Calculated properties

B2 TiZn was studied in HSE06 hybrid DFT, where its calculated energy gap between occupied and unoccupied states equals 0.000 eV. a chalcopyrite CuGaSe2(110) slab in I-42d (d_slab = 5.9 Å) was studied in PBEsol+D3, where its ionization potential (IP) equals 5.29 eV. Within BLYP, a triclinic LaCoN3(100) slab in P-1 (d_slab = 8.1 Å) is found to have an electron affinity χ of 1.96 eV. Nb_i^{0} in triclinic HfNb5C4 in P-1 (30 atoms per supercell, pure elements as reference) was studied in DFT (PBEsol) (remark: doubtful: it relaxed to a cell whose proportions differ from the given one's by over 8%), where its formation energy equals 4.94 eV. Within MACE-MPA-0 (machine-learned potential), monoclinic La2YAlO6 in P21/c is found to have a ΔEf of -3.49 eV atom⁻¹. Within DFT (PBEsol), Mg2LaSnGe in I4mm is found to have a volume per atom of 23.9 Å³ per atom. Within DFT (PBEsol), a tetragonal Y5PdAl4(110) slab in P4/mmm (d_slab = 7.5 Å) is found to have a calculated band gap of 0.00 eV. A neutral Li interstitial in Sr4P2ClBr in P2/m (32-atom cell, from the pure elements) was studied in r²SCAN+D3(BJ), where its formation energy equals 1.01 eV.